compound; space group; theory; volume per atom [Å³ per atom]
Ag1 Ga1 La1 Sc1; F-43m, #216; r2SCAN+SOC; 23.7